{"formula": "LaLuSc2O6", "sg": "Imm2", "case": "Hf substituting for Sc, 1 in 6", "xc": "GGA-PBEsol", "substitution energy [eV]": 1.81}
{"formula": "Ca2 Pt4 Sn3 Zn1", "sg": "No. 115", "case": "neutral interstitial Pt (Pt_i), 30 atoms per supercell", "xc": "HSE", "electronic DOS in a window of about ±0.4 eV centered on the Fermi energy [states/eV per atom]": 0.380}
{"formula": "Sb4Te3", "sg": "R-3m", "case": "Zr substituting for Sb (6-fold site), 1 in 16", "xc": "r²SCAN", "lattice parameter a [Å]": 4.302, "mean distance between the dopant and its 6 nearest neighbours [Å]": 2.943, "relative change in volume per atom [%]": 0.550}
{"formula": "Zr2CoGe", "sg": "P21/m", "case": "(100) surface, 10.1 Å film", "xc": "HSE", "remark": "doubtful: it includes the strain energy of another functional's geometry", "specific surface energy [J m⁻²]": 1.46}
{"formula": "(0001) Ti2 V4 W3 surface", "sg": "No. 164", "case": "thickness t = 8.0 Å", "xc": "GGA-PBEsol", "electronic DOS in a window of about ±0.2 eV centered on the Fermi energy [states/eV per atom]": 1.280}
{"formula": "Ag1 In5 S4 Se4", "sg": "No. 111", "case": "neutral Cu interstitial (Cu_i), supercell size: 28 atoms, reference: pure elements", "xc": "PET-OMat-S (machine-learned potential)", "formation enthalpy [eV]": -0.10}
{"formula": "Ti2WRu", "sg": "P4/mmm", "case": "(110) surface, 10.9 Å film", "xc": "r²SCAN+SOC", "specific surface energy [J m⁻²]": 2.82}
{"formula": "(101) Co4 Pt3 surface", "sg": "No. 139", "case": "thickness t = 7.9 Å", "xc": "r²SCAN", "net magnetization [μ_B/atom]": 1.28}
{"formula": "SnSi2", "sg": "Pm", "case": "neutral Si vacancy (site 3 of 8), 24-atom cell", "xc": "r²SCAN+rVV10", "theoretical E_gap (HOMO-LUMO) [eV]": 0.000}
{"formula": "Pd6CuAl2", "sg": "Fmmm", "xc": "GGA-PBEsol", "remark": "without LO-TO splitting", "top zone-centre optical mode [1/cm]": 319}
{"formula": "Fr2 H4 Mg1", "sg": "No. 139", "case": "neutral interstitial H (H_i), 35 atoms per supercell", "xc": "r²SCAN", "total spin magnetic moment of the cell [μB]": 1}
{"formula": "(110) Cd1 O3 Zn2 surface", "sg": "No. 36", "case": "thickness t = 10.1 Å", "xc": "HSE06@PBE", "electron affinity (EA) [eV]": 4.80}
{"formula": "LiVSi2O6", "sg": "C2/c", "xc": "r²SCAN", "remark": "doubtful: the run may have ended in a false, metastable or unconverged electronic or spin state", "electronic DOS in a window of about ±0.4 eV centered on the Fermi energy [states/eV per atom]": 0.275, "spin polarization near the Fermi level [%]": 100}
{"formula": "C2 Hf4 In1 Sb1", "sg": "No. 187", "xc": "GGA-PBEsol", "K0 [GPa]": 146}
{"formula": "Cr2 O8 Rb1 Sc1", "sg": "No. 12", "case": "F on the O site (FO) (site 1 of 3), 1 out of 24", "xc": "PBE0", "theoretical E_gap (HOMO-LUMO) [eV]": 3.383, "total spin magnetic moment of the cell [μB]": 1, "highest spin moment of any atom [μB]": 0.803}
{"formula": "(110) Nb1 Pd1 surface", "sg": "No. 123", "case": "thickness t = 9.8 Å", "xc": "LDA", "work function φ [eV]": 4.54}
{"formula": "(110) Au1 Ru4 Sc5 surface", "sg": "No. 123", "case": "thickness t = 9.1 Å", "xc": "HSE12", "work function φ [eV]": 3.95}
{"formula": "TiCo3", "sg": "I4/mmm", "xc": "r²SCAN", "remark": "doubtful", "net magnetization [μ_B/atom]": 0.92}
{"formula": "(100) Co2 Ni3 Pt2 surface", "sg": "No. 12", "case": "thickness t = 12.0 Å", "xc": "GGA-PBEsol", "electronic DOS in a window of about ±0.2 eV centered on the Fermi energy [states/eV per atom]": 1.197, "spin polarization near the Fermi level [%]": -72.93, "highest spin moment of any atom [μB]": 1.974}
{"formula": "CsBeBr3", "sg": "Cmc21", "case": "(010) surface, 21.4 Å film", "xc": "GGA-PBEsol", "remark": "doubtful: the cells may differ in a second way, such as a distortion that only some of them made, so their differences needn't come from the stated change", "theoretical VBM–CBM gap [eV]": 4.50}
{"formula": "F1 Fe1 O4 S1", "sg": "No. 15", "case": "Sn on the Fe site (SnFe), 1 out of 4", "xc": "HSE", "remark": "not the ground state", "theoretical largest spacing between adjacent energy levels near the Fermi level [eV]": 2.705, "theoretical E_gap (HOMO-LUMO) [eV]": 0.167, "total spin magnetic moment of the cell [μB]": 14, "highest spin moment of any atom [μB]": 4.083}
{"formula": "Al1 Co2 Ge1", "sg": "No. 225", "case": "Si on the Al site (SiAl), 1 out of 8", "xc": "r²SCAN", "substitution energy [eV]": 0.41}
{"formula": "(010) ordered Ba0.5Sr0.5Ge surface", "sg": "No. 26", "case": "thickness t = 12.5 Å", "xc": "r²SCAN+D3(BJ)-ATM", "theoretical VBM–CBM gap [eV]": 0.00}
{"formula": "MgCoCrS4", "sg": "Imma", "xc": "r²SCAN", "highest spin moment of any atom [μB]": 2.853}